First-principles data

HSE06 hybrid DFT gives O-deficient Mg-doped monoclinic ZrO2 (P21/c), 3.12% of cations replaced by Mg, 1.56% of O sites vacant to balance the dopant and 3.12% more vacant and uncompensated (stress-free, one quasi-random Zr31MgO61 cell) (remark: not checked against measurements) a tr(ε^S)/3 (static, relative) of 19.0, a mean electronic dielectric constant of 4.91, a smallest principal component of the clamped static dielectric tensor of 16.4, an intermediate principal value of the clamped static dielectric tensor of 19.7 and a greatest principal value of the static relative permittivity tensor at zero strain change of 21.0.